{"formula": "CdAsP", "sg": "Pna21", "case": "temperature: 300, bands: hse06, carriers: holes, doping: 19", "xc": "perturbation theory (r²SCAN)", "electronic permittivity, as AMSET was given it": 9.7}
{"formula": "tetragonal AuBeAgSiTe4", "sg": "I-4, no. 82", "case": "temperature: 600, bands: hse06, carriers: electrons, doping: 19", "xc": "perturbation theory (r²SCAN)", "electronic permittivity, as AMSET was given it": 11.0}
{"formula": "monoclinic Sc3Tl3Te2Se4", "sg": "C2/m, no. 12", "case": "temperature: 900, bands: hse06, carriers: electrons, doping: 19", "xc": "perturbation theory (r²SCAN)", "electronic permittivity, as AMSET was given it": 9.6}
{"formula": "triclinic Tl4Si2Te5Se", "sg": "P-1, no. 2", "xc": "perturbation theory (r²SCAN)", "electronic permittivity, as AMSET was given it": 11.4}
{"formula": "monoclinic AuAgSiSe3", "sg": "P21/c, no. 14", "xc": "perturbation theory (r²SCAN)", "electronic permittivity, as AMSET was given it": 6.8}
{"formula": "monoclinic Sn4Te3Se", "sg": "Pm, no. 6", "case": "temperature: 900, bands: hse06, carriers: electrons, doping: 19", "xc": "perturbation theory (r²SCAN)", "electronic permittivity, as AMSET was given it": 19.2}
{"formula": "orthorhombic ScCuBaTe3", "sg": "Cmcm, no. 63", "case": "temperature: 600, bands: hse06, carriers: holes, doping: 19", "xc": "perturbation theory (r²SCAN)", "electronic permittivity, as AMSET was given it": 9.5}
{"formula": "orthorhombic ZnCd2Se3", "sg": "Imm2, no. 44", "xc": "perturbation theory (r²SCAN)", "electronic permittivity, as AMSET was given it": 6.5}
{"formula": "rhombohedral PdBr2", "sg": "R-3, no. 148", "xc": "perturbation theory (r²SCAN)", "electronic permittivity, as AMSET was given it": 6.4}
{"formula": "orthorhombic LaOS", "sg": "Cmce, no. 64", "xc": "perturbation theory (r²SCAN)", "electronic permittivity, as AMSET was given it": 5.3}
{"formula": "monoclinic Te5S", "sg": "C2, no. 5", "case": "temperature: 900, bands: hse06, carriers: electrons, doping: 19", "xc": "perturbation theory (r²SCAN)", "electronic permittivity, as AMSET was given it": 21.2}
{"formula": "tetragonal AlAgGeSe4", "sg": "I-4, no. 82", "case": "temperature: 600, bands: hse06, carriers: holes, doping: 19", "xc": "perturbation theory (r²SCAN)", "electronic permittivity, as AMSET was given it": 7.0}
{"formula": "CuAu2NbTe4", "sg": "P-42m", "case": "temperature: 600, bands: hse06, carriers: electrons, doping: 19", "xc": "perturbation theory (r²SCAN)", "electronic permittivity, as AMSET was given it": 9.5}
{"formula": "orthorhombic HfCuTlS3", "sg": "Cmcm, no. 63", "case": "temperature: 900, bands: hse06, carriers: holes, doping: 19", "xc": "perturbation theory (r²SCAN)", "electronic permittivity, as AMSET was given it": 8.7}
{"formula": "monoclinic Ga4Na3CsSb16", "sg": "Pm, no. 6", "case": "temperature: 600, bands: hse06, carriers: electrons, doping: 19", "xc": "perturbation theory (r²SCAN)", "electronic permittivity, as AMSET was given it": 13.3}
{"formula": "rhombohedral Bi2PbTe4", "sg": "R-3m, no. 166", "case": "temperature: 600, bands: hse06, carriers: holes, doping: 19", "xc": "perturbation theory (r²SCAN)", "electronic permittivity, as AMSET was given it": 20.3}